| formula | system | theory | remark | result |
|---|---|---|---|---|
| SiClI3* ⟶ SiClI2* + I* at the Ni-terminated (100) facet of δ-phase Ni2Si (lattice constants b < a < c) | - | harmonic transition-state theory on optB88-vdW//rev-vdW-DF2 | the same calculation in rev-vdW-DF2 missed its lab check on barriers; the saddle has no imaginary mode on a rigid slab; the barrier may be too low, as DFT didn't follow the whole path; the saddle is mainly another motion than the bond's breaking | log10(k1/s⁻¹), forward step, T = 200 °C 12.3; log10(k1/s⁻¹), forward step, T = 300 °C 12.4; log10(k1/s⁻¹), forward step, T = 400 °C 12.4; log10 of the reactive uptake coefficient per gas-surface collision at T = 300 °C 0.0 |
| H atom transfer from adsorbed C2H6 to the Al-terminated Al3Ta(110) surface, leaving C2H5* | - | harmonic transition-state theory on optB88-vdW//rev-vdW-DF2 | the same calculation in rev-vdW-DF2 missed its lab check on barriers | log10(k1/s⁻¹), forward step, T = 200 °C -4.5; log10(k1/s⁻¹), forward step, T = 300 °C -1.7; log10(k1/s⁻¹), forward step, T = 400 °C 0.2; lg(k_rev/s⁻¹) at 300 °C, site-normalised, unit coverages 3.1; log10 of the reactive uptake coefficient per gas-surface collision at T = 300 °C -13.5 |
| CCCC* dissociation into CCC* and C* on Ir(211) | - | harmonic transition-state theory on RPBE//rev-vdW-DF2 | - | log10(k1/s⁻¹), forward step, T = 200 °C 0.5; log10(k1/s⁻¹), forward step, T = 300 °C 2.7; log10(k1/s⁻¹), forward step, T = 400 °C 4.2; lg(k_rev/s⁻¹) at 300 °C, site-normalised, unit coverages 0.2 |
| splitting of surface-bound SiH into adsorbed hydrogen and silicon atoms on Mo(110) | - | harmonic transition-state theory on RPBE//rev-vdW-DF2 | - | log10(k1/s⁻¹), forward step, T = 200 °C 9.2; log10(k1/s⁻¹), forward step, T = 300 °C 9.9; log10(k1/s⁻¹), forward step, T = 400 °C 10.4; lg(k_rev/s⁻¹) at 300 °C, site-normalised, unit coverages 7.6 |
| the reaction AlH(CH3)2F* → Al(CH3)2F* + H* on Al-terminated RuAl(100) | - | harmonic transition-state theory on RPBE//rev-vdW-DF2 | only an estimate, as no saddle converged | log10(k1/s⁻¹), forward step, T = 200 °C 6.8; log10(k1/s⁻¹), forward step, T = 300 °C 7.9; log10(k1/s⁻¹), forward step, T = 400 °C 8.7; lg(k_rev/s⁻¹) at 300 °C, site-normalised, unit coverages 9.3 |
| the reaction NH3* → NH2* + H* on Ru(0001) precovered with 9.8 CH per nm² | 1.02 nm² cell | harmonic transition-state theory on r²SCAN+rVV10//rev-vdW-DF2 | the same calculation in rev-vdW-DF2 missed its lab check on clean surfaces' barriers; the barrier may be too high, as the path starts above the reactants' lowest state | log10(k1/s⁻¹), forward step, T = 200 °C 0.7; log10(k1/s⁻¹), forward step, T = 300 °C 2.8; log10(k1/s⁻¹), forward step, T = 400 °C 4.2; lg(k_rev/s⁻¹) at 300 °C, site-normalised, unit coverages 1.3 |
| reaction HCl* → Cl* + H* on Si-terminated tetragonal MoSi2(112) precovered with 8.1 Cl per nm² | slab cell with a surface area of 1.24 nm² | harmonic transition-state theory on optB88-vdW//rev-vdW-DF2 | the same calculation in rev-vdW-DF2 missed its lab check on clean surfaces' barriers; the surface itself rearranges; the layer rearranges into a lower form than its reference; the layer has a lower arrangement that the search missed; counts from the reactant's rearranged layer; the top may be too high, as its layer is in a higher form than the reactant's; may include a further rebuilding of the surface | log10(k1/s⁻¹), forward step, T = 200 °C 1.2; log10(k1/s⁻¹), forward step, T = 300 °C 3.0; log10(k1/s⁻¹), forward step, T = 400 °C 4.2 |
| decomposition of surface-bound CH2CH2I to surface-bound C2H4 and iodine adatom on Ni(111) | - | harmonic transition-state theory on RPBE//rev-vdW-DF2 | the saddle is mainly another motion than the bond's breaking | log10(k1/s⁻¹), forward step, T = 200 °C 10.0; log10(k1/s⁻¹), forward step, T = 300 °C 10.4; log10(k1/s⁻¹), forward step, T = 400 °C 10.7; lg(k_rev/s⁻¹) at 300 °C, site-normalised, unit coverages -5.3 |
| the reaction CH3N(CH3)CH2C(CH3)O* → CH3N(CH3)CH2C(CH2)O* + H* on Cu(111) | - | harmonic transition-state theory on RPBE//rev-vdW-DF2 | the reactant is unbound in this method, so this means little | log10(k1/s⁻¹), forward step, T = 200 °C 0.7; log10(k1/s⁻¹), forward step, T = 300 °C 2.7; log10(k1/s⁻¹), forward step, T = 400 °C 4.1 |
| decomposition of surface-bound CH3CH2OH to surface-bound CH3CHOH and hydrogen adatom on Rh(111) | - | harmonic transition-state theory on RPBE//rev-vdW-DF2 | - | log10(k1/s⁻¹), forward step, T = 200 °C 6.8; log10(k1/s⁻¹), forward step, T = 300 °C 7.9; log10(k1/s⁻¹), forward step, T = 400 °C 8.7; lg(k_rev/s⁻¹) at 300 °C, site-normalised, unit coverages 8.7; log10 of the reactive uptake coefficient per gas-surface collision at T = 300 °C -9.2 |
| reaction Al(EtCp)(CH3)2* → Al(EtCp)(CH3)* + CH3* on Al/Ir-terminated IrAl(110) | - | harmonic transition-state theory on r²SCAN+rVV10//rev-vdW-DF2 | the same calculation in rev-vdW-DF2 missed its lab check on barriers | log10(k1/s⁻¹), forward step, T = 200 °C 10.7; log10(k1/s⁻¹), forward step, T = 300 °C 11.1; log10(k1/s⁻¹), forward step, T = 400 °C 11.3; lg(k_rev/s⁻¹) at 300 °C, site-normalised, unit coverages 7.4; log10 of the reactive uptake coefficient per gas-surface collision at T = 300 °C 0.0 |
| surface reaction MoO2(NH)Cl2(ads) → MoO2(HCl)NCl(ads) on Mo/N-terminated β-Mo2N(001) | - | harmonic transition-state theory on r²SCAN+rVV10//rev-vdW-DF2 | the same calculation in rev-vdW-DF2 missed its lab check on barriers; no saddle was found on the path | log10(k1/s⁻¹), forward step, T = 200 °C 0.5; log10(k1/s⁻¹), forward step, T = 300 °C 2.8; log10(k1/s⁻¹), forward step, T = 400 °C 4.5 |
| the reaction Al(CH3)ClI* → Al(CH3)I* + Cl* on Al-terminated Al3Ti(110) | - | harmonic transition-state theory on optB88-vdW//rev-vdW-DF2 | the same calculation in rev-vdW-DF2 missed its lab check on barriers | log10(k1/s⁻¹), forward step, T = 200 °C 10.6; log10(k1/s⁻¹), forward step, T = 300 °C 11.0; log10(k1/s⁻¹), forward step, T = 400 °C 11.2; lg(k_rev/s⁻¹) at 300 °C, site-normalised, unit coverages 12.5; log10 of the reactive uptake coefficient per gas-surface collision at T = 300 °C 0.0 |
| the reaction CHC* → C2* + H* on Si-terminated TaSi2(10-12) | - | harmonic transition-state theory on r²SCAN+rVV10//rev-vdW-DF2 | the same calculation in rev-vdW-DF2 missed its lab check on barriers | log10(k1/s⁻¹), forward step, T = 200 °C -4.8; log10(k1/s⁻¹), forward step, T = 300 °C -1.6; log10(k1/s⁻¹), forward step, T = 400 °C 0.7; lg(k_rev/s⁻¹) at 300 °C, site-normalised, unit coverages 5.0 |
| the reaction AlCpCl2* → AlCpCl* + Cl* on Al/Sc-terminated Al3Sc(111) | - | harmonic transition-state theory on rev-vdW-DF2 | this method missed its lab check on barriers | log10(k1/s⁻¹), forward step, T = 200 °C 11.3; log10(k1/s⁻¹), forward step, T = 300 °C 11.5; log10(k1/s⁻¹), forward step, T = 400 °C 11.7; lg(k_rev/s⁻¹) at 300 °C, site-normalised, unit coverages 10.3; log10 of the reactive uptake coefficient per gas-surface collision at T = 300 °C 0.0 |
| reaction Al(N(CH3)2)(C2H5)* → Al(N(CH3)2)* + C2H5* on Al-terminated γ-TiAl(110) | - | harmonic transition-state theory on r²SCAN+rVV10//rev-vdW-DF2 | the same calculation in rev-vdW-DF2 missed its lab check on barriers; the slab's lower magnetic state isn't used | log10(k1/s⁻¹), forward step, T = 200 °C 3.7; log10(k1/s⁻¹), forward step, T = 300 °C 5.5; log10(k1/s⁻¹), forward step, T = 400 °C 6.8; lg(k_rev/s⁻¹) at 300 °C, site-normalised, unit coverages 13.1 |
| PtF4(ads) → PtF3(ads) + F(ads) on Si-terminated PtSi(011) (axes b < a < c) | - | harmonic transition-state theory on optB88-vdW//rev-vdW-DF2 | the same calculation in rev-vdW-DF2 missed its lab check on barriers; further bonds break past the saddle | log10(k1/s⁻¹), forward step, T = 200 °C 12.4; log10(k1/s⁻¹), forward step, T = 300 °C 12.5; log10(k1/s⁻¹), forward step, T = 400 °C 12.5; lg(k_rev/s⁻¹) at 300 °C, site-normalised, unit coverages -1.8 |
| reaction of Co(acac)2* with H* to form Co(acac)* and Hacac* on the Co(0001) surface | Hacac: acetylacetone (enol), acac: acetylacetonate | harmonic transition-state theory on optB88-vdW//rev-vdW-DF2 | the same calculation in rev-vdW-DF2 missed its lab check on barriers; only an estimate, as no saddle converged | 200 °C forward rate constant per site at unit coverages, log10(k/s⁻¹) -3.6; 300 °C forward rate constant per site at unit coverages, log10(k/s⁻¹) -0.4; 400 °C forward rate constant per site at unit coverages, log10(k/s⁻¹) 1.9; lg(k_rev/s⁻¹) at 300 °C, site-normalised, unit coverages 7.5 |
| the reaction Ru(CH3C(O)CC(CH3)O)(acac)(CO)2* → Ru(acac)(CO)2* + CH3C(O)CC(CH3)O* on Ru/Si-terminated CsCl-type RuSi(110) | acac: acetylacetonate | harmonic transition-state theory on RPBE//rev-vdW-DF2 | - | log10(k1/s⁻¹), forward step, T = 200 °C 11.1; log10(k1/s⁻¹), forward step, T = 300 °C 11.4; log10(k1/s⁻¹), forward step, T = 400 °C 11.5; lg(k_rev/s⁻¹) at 300 °C, site-normalised, unit coverages 1.3 |
| SiHCH2CHCH2* dissociation to CH2CHCH2* + SiH* on NiSi2(111)-Si | - | harmonic transition-state theory on optB88-vdW//rev-vdW-DF2 | the same calculation in rev-vdW-DF2 missed its lab check on barriers; no saddle, as the path falls straight to the products | log10(k1/s⁻¹), forward step, T = 200 °C 7.6; log10(k1/s⁻¹), forward step, T = 300 °C 8.8; log10(k1/s⁻¹), forward step, T = 400 °C 9.6; lg(k_rev/s⁻¹) at 300 °C, site-normalised, unit coverages 11.3 |
| reaction Al(C2H5)(dmap)* → Al(dmap)* + C2H5* on Al/Ni-terminated NiAl(110) | dmap: 1-dimethylamino-2-propoxide | harmonic transition-state theory on RPBE//rev-vdW-DF2 | - | log10(k1/s⁻¹), forward step, T = 200 °C 0.1; log10(k1/s⁻¹), forward step, T = 300 °C 2.3; log10(k1/s⁻¹), forward step, T = 400 °C 3.8; lg(k_rev/s⁻¹) at 300 °C, site-normalised, unit coverages 5.3 |
| reaction Al(C2H5)3* → Al(C2H5)2* + C2H5* on Al-terminated θ-CuAl2(001) precovered with 15.7 Al per nm² | slab cell with a surface area of 1.46 nm² | harmonic transition-state theory on RPBE//rev-vdW-DF2 | the surface itself rearranges; no saddle, as the path falls straight to the products; may be too fast, as any rise to the separated fragments isn't counted | log10(k1/s⁻¹), forward step, T = 200 °C 13.0; log10(k1/s⁻¹), forward step, T = 300 °C 13.1; log10(k1/s⁻¹), forward step, T = 400 °C 13.1; log10 of the reactive uptake coefficient per gas-surface collision at T = 300 °C -6.3 |
| the reaction COH* → OH* + C* on Si-terminated Mo3Si(110) | - | harmonic transition-state theory on RPBE//rev-vdW-DF2 | - | log10(k1/s⁻¹), forward step, T = 200 °C 2.4; log10(k1/s⁻¹), forward step, T = 300 °C 4.2; log10(k1/s⁻¹), forward step, T = 400 °C 5.4; lg(k_rev/s⁻¹) at 300 °C, site-normalised, unit coverages 0.2 |
| reaction Ta(N(CH3)2)2(NH3)* → Ta(HN(CH3)2)(N(CH3)2)(NH2)* on N-terminated ε-TaN(10-11) | - | harmonic transition-state theory on rev-vdW-DF2 | this method missed its lab check on barriers | log10(k1/s⁻¹), forward step, T = 200 °C 1.6; log10(k1/s⁻¹), forward step, T = 300 °C 3.8; log10(k1/s⁻¹), forward step, T = 400 °C 5.3; log10(k_rev/s⁻¹) at 300 °C 3.6 |